Calculated properties

r2SCAN run on SrCe2O4 (Pnma, no. 62) finished: mass per unit volume = 6.34 g/cm^3, E_compound − E_competing phases = 16 meV per atom, cohesive energy Ec = 6.46 eV atom⁻¹
r2SCAN run on Ti4CuAl11 (I4/mmm, no. 139) finished: mass per unit volume = 3.78 g/cm^3, E_compound − E_competing phases = 0 meV per atom, cohesive energy Ec = 4.33 eV atom⁻¹, Fermi-level density of states = 0.38 per eV per atom
r2SCAN run on Y9Co8Ga7 (Pm, no. 6) finished: mass per unit volume = 6.48 g/cm^3, E_compound − E_competing phases = 124 meV per atom, cohesive energy Ec = 4.32 eV atom⁻¹, Fermi-level density of states = 0.60 per eV per atom
r2SCAN run on KMnW2O8 (P-1, no. 2) finished: mass per unit volume = 6.32 g/cm^3, E_compound − E_competing phases = 28 meV per atom, cohesive energy Ec = 5.85 eV atom⁻¹
r2SCAN run on Ti3GeSi2 (Pnma, no. 62) finished: mass per unit volume = 4.99 g/cm^3, E_compound − E_competing phases = 19 meV per atom, cohesive energy Ec = 5.28 eV atom⁻¹, Fermi-level density of states = 0.22 per eV per atom
r2SCAN run on Cu2AlS3 (Cc) finished: mass per unit volume = 3.83 g/cm^3, E_compound − E_competing phases = -2 meV per atom, cohesive energy Ec = 4.12 eV atom⁻¹, Fermi-level density of states = 0.56 per eV per atom
r2SCAN run on dilithium chromate (R-3, no. 148) finished: mass per unit volume = 2.47 g/cm^3, E_compound − E_competing phases = -101 meV per atom, cohesive energy Ec = 4.71 eV atom⁻¹; vs experiment: density = 2.426 g/cm³ (phenacite structure)
r2SCAN run on ScPt5Ga2 (I4/mmm, no. 139) finished: mass per unit volume = 15.81 g/cm^3, E_compound − E_competing phases = 29 meV per atom, cohesive energy Ec = 5.65 eV atom⁻¹, Fermi-level density of states = 0.18 per eV per atom
r2SCAN+rVV10 run on tetragonal copper cadmium germanium selenide finished: mass per unit volume = 5.73 g/cm^3, E_compound − E_competing phases = 2 meV per atom, cohesive energy Ec = 3.46 eV atom⁻¹; vs experiment: density = 5.45 g/cm³ (α, stannite type)
r2SCAN run on La2CePN5 (P4/ncc, no. 130) finished: mass per unit volume = 6.67 g/cm^3, cohesive energy Ec = 5.82 eV atom⁻¹
r2SCAN run on Ir2Si (P-62m, no. 189), NM calculation finished: mass per unit volume = 16.43 g/cm^3, cohesive energy Ec = 6.65 eV atom⁻¹, Fermi-level density of states = 0.764 per eV per atom; vs experiment: Ir2Si (Pnma): density = 17.066 g/cm³ (X-ray)
r2SCAN run on WReO6 (Fm-3m, no. 225) finished: mass per unit volume = 7.22 g/cm^3, E_compound − E_competing phases = 23 meV per atom, cohesive energy Ec = 6.09 eV atom⁻¹, Fermi-level density of states = 0.16 per eV per atom